compound	symmetry	case	functional	remark	defect formation energy [eV]
La₅Pd₂Au	I4/mcm	neutral La vacancy defect (12-fold site), 32-atom supercell, referenced to the pure elements	r2SCAN+SOC	doubtful: it includes the strain energy of another functional's geometry	1.28
IrIn₂O₆	Pnnm	neutral In vacancy defect, 36-atom supercell, referenced to the pure elements	r2SCAN meta-GGA	-	6.51
Ti₂TaZn₆	P6/mmm	neutral Ti vacancy defect, 27-atom supercell, referenced to the pure elements	r2SCAN meta-GGA	-	2.15
La5Ga2Sn	I4/mcm	neutral Ga-on-La antisite (6-fold site), 32-atom cell, from the pure elements	DFT-LDA	doubtful: it includes the strain energy of another functional's geometry	0.22